DFT results

## otherwise H-covered Si(001)-2×1, with one C atom in the nearest like top site that isn't bonded to the site, reaction Si2H6(g) → SiH3* + SiH3* (dissociative adsorption) at the two atoms of one dimer (bare Si and bare Si), 2.36 nm² cell
r2SCAN+rVV10 results
length after reaction of the shorter of the two Si-Si bonds formed: 2.34 Å
bond length r(Si–Si) in the reaction product (longer of two bonds created): 2.35 Å

## otherwise hydrogen-terminated Si(110) surface, reaction SiHCl3(g) → SiHCl2* + Cl* (dissociative adsorption) at two bonded surface atoms (bare Si and bare Si), cell cross-section 1.25 nm² parallel to the surface
r2SCAN+rVV10 results
product-state bond length of the newly formed Si–Si bond: 2.37 Å
new Cl-Si bond length in the product: 2.09 Å